First-principles data

We ran r²SCAN+rVV10 on hexagonal Ti2GaC(0001) grown on cubic AlP(110) (remark: this method failed a lab check: work of separation) and found that its work of separation is 3.18 J/m². We ran r²SCAN+rVV10 on fcc Ag(111) grown on hexagonal Pt2Si3(0001) and found that its work of separation is 2.12 J/m², its shortest distance across is 2.61 Å and its contact potential is 0.01 eV. When rhombohedral KErS2(10-14) grown on cubic AlP(110) is calculated with r²SCAN+rVV10, the work of separation is 0.83 J/m², the shortest distance across is 2.34 Å and the interface dipole is -1.63 eV. When cubic NaCl(100) grown on tetragonal AlInP2(001) [zincblende (100)] is calculated with r²SCAN+rVV10, the work of separation is 0.53 J/m², the shortest distance across is 2.94 Å and the interface dipole is -1.29 eV.